Simulation summary

2H-WSe₂ (P63/mmc) doped on the W site to Ti/(Ti + W) = 12.5% (2.0×10²¹ cm⁻³), bulk layered material, neutral dopants in a periodic supercell, r2SCAN+rVV10 lattice constants of the pristine host by r²SCAN+rVV10 (remark: not checked against measurements) → direction-averaged linear strain of the lattice at zero stress 0.157 %, strain along the c axis if the cell were allowed to relax -1.060 %, relative linear expansion perpendicular to c expected on cell optimization 0.766 %, linear lattice dilation per unit dopant density 0.78 Å³, calculated lattice-strain component of ΔE_g upon doping -0.058 eV
reaction Mo(CH3NCH2)(N(CH3)2)* → Mo(N(CH3)2)* + CH3NCH2* on Si-terminated Mo5Si3(110) by harmonic transition-state theory on r²SCAN+rVV10//rev-vdW-DF2 (remark: the same calculation in rev-vdW-DF2 missed its lab check on barriers) → log10 of the rate constant of the forward reaction in s⁻¹ at 200 °C 2.2, log10 of the rate constant of the forward reaction in s⁻¹ at 300 °C 4.1, log10 of the rate constant of the forward reaction in s⁻¹ at 400 °C 5.5, log10 k_b (s⁻¹ per site, unit coverages) at 300 °C 1.5
isolated Ni adatom at the B-type step (triangular microfacet) on Ir(111) by RPBE (remark: the same calculation in r2SCAN+rVV10 missed its lab check on metal adatoms) → adatom adsorption energy at the lower step edge, referenced to the isolated atom (negative if bound) -4.102 eV
bare (101̄0) surface of GaN, ordered monolayer of the phosphonic acid C11H23O3P (R-PO(OH)2 → RPO3H* + H*, R = undec-10-enyl, H* on a surface anion), 3.04 molecules/nm², 1 per cell by BEEF-vdW on rev-vdW-DF2 geometries (remark: this kind of calculation missed its lab check; such changes were mostly too negative; protons moved, so the layer isn't quite the equation's product) → change in work function after coating, taken as the vacuum-level step with band bending neglected 0.86 eV
Ge on Si's site near the interface of SiO2 on Si0.75Ge0.25(001) strained to Si, interface 2, depth 3.3 Å into a-SiO₂, 4 oxygen neighbors by r2SCAN (remark: one site in one model; shallow levels aren't counted) → stable charge state for E_F from E_V to E_C in Si₀.₇₅Ge₀.₂₅ 0.00 e
H interstitial near the Al₂O₃/In₀.₅Ga₀.₅As(110) interface, 8.0 Å into the In0.5Ga0.5As from interface 2, the lower (110) face of In0.5Ga0.5As against Al2O3, bonded to 1 As at charge +1, bonded to 1 Ga at charge -1 by HSE06 (remark: one site in one model; a metastable level; its depth differs with its charge; this method missed its lab check; includes rebonding) → total mass-weighted displacement, 0/-1 15.5 amu^½ Å
monoclinic ZrO₂, hydrogen-niobium pair (Hᵢ–Nb_Zr), ground-state structure at each charge state q by DD-r²SCAN (remark: the supercell may bias an open shell's anisotropy; not checked against measurements) → minimum principal component of the elastic dipole tensor, charge state -1, Fermi level at the valence band maximum (positive for expansion) -4.0 eV, intermediate principal value of the elastic dipole tensor (positive = expansive) for charge state -1, Fermi level at the VBM 1.7 eV, largest elastic dipole eigenvalue at charge -1, Fermi energy at the valence-band maximum (positive if the lattice expands) 5.5 eV
beta-Si3N4 (P63/m), Al on Si's site next to a vacancy of N, on the N site with 3 Si neighbours at a mean 1.73 Å, net spin 0 μB at charge +2 and 1 μB at charge +1 by DD-r²SCAN (remark: one charge is never the lowest (negative U)) → (2+/+) double donor level above the valence band 1.94 eV, (2+/+) double donor level below the conduction band 5.01 eV
alpha-Al₂O₃, vanadium incorporated on the aluminum sublattice, spin state with total moment 0 μB for defect charge +2 and 1 μB for defect charge +1 by r2SCAN (remark: such barriers missed their lab check, and real ones can be far lower) → classical barrier for hole capture at charge state +1 (configuration-coordinate diagram) 0.00 eV, non-radiative hole-capture barrier by Marcus theory, starting from charge state +1 0.00 eV
gaseous thiophene, C atom (bonded to H and 2 C; one of 2 alike), isolated gas-phase molecule by CCSD(T) with a fixed core hole on r²SCAN+rVV10 geometries → C 1s XPS peak shift in binding energy, referenced to C with 4 bonded H neighbours in CH₄ vapour -0.39 eV
amorphous In-Ga-Zn oxide (In:Ga:Zn = 4:1:1), O atom (bonded to 4 In; 2.99 Å from the defect) at interstitial H (charge -1; as H on metal; nearest metals In at 1.8 Å, In at 2.1 Å, Zn at 3.0 Å, In at 3.1 Å and In at 3.4 Å) by HSE06 on r²SCAN geometries (remark: such values missed their lab check; a learned potential made the glass; usually not the lowest form at this charge) → ¹⁷O QCC (C_Q) 2.71 MHz
CH₃CCH* → CH₃CC* + H* on Hf/N-terminated HfN(100) by r²SCAN+rVV10//rev-vdW-DF2 (remark: not checked against measurements) → ΔE_r (each adsorbed species calculated separately) -0.07 eV
aqueous cleavage of the Zn-O bond of Zn(OH)(H2O)2-OZn(OH)(H2O)2 (a cluster model of an oxide of In, Ga, Zn or Sn, such as IGZO or ITO) by HF with H3O⁺, extra explicit H2O: 3, etchant: 1 mol/L, preassociated, pathway: metal binds incoming ligand first by ωB97M-V/SMD//B3LYP-D4 (remark: this method missed its lab check; the metal has fewer neighbors than in many solids, so may react far more easily than its film; the metal may hold too few waters; ωB97M-V's barriers on metals are below measured ones; forms with a further bridge, which can be much lower, were left out) → gas-phase electronic component of the free-energy barrier at 25 °C 27.5 kJ mol⁻¹, continuum solvation component of the Gibbs free energy barrier at 25 °C 10.0 kJ mol⁻¹, zero-point vibrational energy (ZPVE) contribution to the Gibbs energy of activation at 25 °C -3.1 kJ mol⁻¹, finite-temperature enthalpy correction to the Gibbs free energy barrier (without ZPVE) at 25 °C -0.3 kJ mol⁻¹, activation entropy term −TΔS‡ at 25 °C -0.3 kJ mol⁻¹
a-InGaZnO (In:Ga:Zn = 1:1:2), Ga atom (bonded to 4 O; 3.00 Å from the defect) at an O vacancy (charge 0; the missing O was bonded to 2 In, 1 Ga and 1 Zn; nearest metals Ga at 1.6 Å, In at 1.9 Å, Zn at 2.3 Å, In at 2.7 Å and Ga at 3.0 Å) by HSE06 on r²SCAN geometries (remark: such values missed their lab check; a learned potential made the glass; includes a lasting rearrangement of the glass) → ⁷¹Ga C_Q 10.3 MHz
ordered Hf₀.₅Zr₀.₅O₂ (Pc, #7), hydrogen-titanium pair (Hᵢ–Ti_Hf), polar orthorhombic phase, Hf and Zr in alternate (001) planes, charge -2, spin 1/2, about C1 symmetry, nucleus: Ti with 7 O at 2.05 to 2.51 Å, part of the defect and with the most spin by PBEsol on HSE06 geometries (remark: transition-metal guests' couplings missed their lab check; the orbital term is left out, and may be large) → dipolar hyperfine constant T for ⁴⁷Ti (A∥ = a_iso + 2T) 15.2 MHz
BF adsorbed on the Rh (100) facet by rev-vdW-DF2 → adsorbate net charge from Bader charge analysis 0.06 e, ΔΦ (after minus before adsorption) at one adsorbate per 1.16 nm² 0.23 eV, highest harmonic wavenumber of the adsorbate 1167 cm⁻¹
reaction of B(NH₂)₂(NHB(NH₂)₂) with H₂O in water to form B(NH₂)₃ and B(OH)(NH₂)₂, undissociated solutes at 1 mol L⁻¹ in pure water, no explicit solvent molecules by LC-ωPBE-D3(BJ)/SMD//B3LYP-D4 (remark: checked against only a few measurements) → reaction Gibbs energy Δ_rG at 25 °C -47.4 kJ mol⁻¹
intermediate in the aqueous cleavage of the Si-Ge bond of Si(GeH3)3-GeH3 (a cluster model of SiGe) by HF2⁻ with NH4⁺, 3 further explicit waters, etchant at 1 mol/L, its parts already together, direct path with no adduct; at this point: with the bond broken and a new group on the center by ωB97M-V/SMD//B3LYP-D4 → Wiberg bond index of the Si–Ge bond to the leaving group 0.05, charge of the central Si in Knizia's intrinsic atomic orbital scheme 0.63 e, partial charge on the leaving germanium from intrinsic atomic orbital analysis -0.28 e, Si–F Wiberg index for the newly created bond 0.55
α-Ge, substitutional mercury, at the measured lattice, charge -1, spin 1/2, about Cs symmetry, nucleus: Ge with 4 Ge at 2.44 to 2.46 Å, 6.23 Å from the atom with the most spin, mean of 2 alike by HSE06 (remark: probably depends on the cell's size; sensitive to the k-mesh) → spin density integrated over the atom's Voronoi cell 0.031 electrons, N_s↑ − N_s↓ in the atom's PAW sphere 0.002 electrons, net p-electron spin within the atom's projector augmented-wave sphere 0.018 electrons, d-projected spin magnetization within the atom's PAW sphere 0.001 electrons
gas-phase ligand-exchange reaction In(CH₃)₃ + SiF₄ → In(CH₃)₂F + SiF₃CH₃ by PW6B95-D3(BJ)//ωB97X-D3(BJ) (remark: not checked against measurements) → enthalpic barrier at 298 K from infinitely separated reactants along the singlet reaction path 54.3 kJ mol⁻¹
α-PdCl₂(110), reaction Pd* + 2 Cl* + 2 HBr(g) → Pd vacancy + PdBr2(g) + 2 HCl(g) at a top Pd atom (originally bonded to 4 Cl), in-plane supercell area: 1.55 nm2 by RPBE//r²SCAN+rVV10 (remark: r2SCAN+rVV10 missed its lab check on which materials etch; another spin state is close in energy) → overall energy of reaction per atom etched 1.76 eV
P6₃mc phase of ZnO with 1.39% of its zinc atoms replaced by tantalum (5.9×10²⁰ cm⁻³), ordered neutral dopants, r2SCAN lattice parameters of the pristine host, site symmetry 3m, spin-orbit coupling neglected by TASK on r²SCAN geometries (remark: the same calculation in HSE06 missed its lab check; another form is close in energy, and other methods may prefer it) → calculated E_g(doped) − E_g(undoped), taken between host-like band edges 0.378 eV
Mo (Im-3m), Al-P pair (Al on Mo's site and P on Mo's site), 108-site supercell, 2.90 Å apart, on lattice sites 2.73 Å apart, sharing no host neighbours by PBEsol on rescaled r²SCAN geometries (remark: the same calculation in r2SCAN missed its lab check on indium's pairs in Cu and Ag) → binding energy E_b (positive values indicate an attractive interaction) -0.398 eV
3C-SiC (F-43m), C on Si's site next to C on Si's site, 3C polytype, charge +1, spin 1/2, about Cs symmetry, nucleus: Si with 4 C at 1.88 to 1.92 Å, 4.3 Å from the atom with the most spin by DD-PBE0 on HSE06 geometries → spin density integrated over the atom's Voronoi cell 0.011 electrons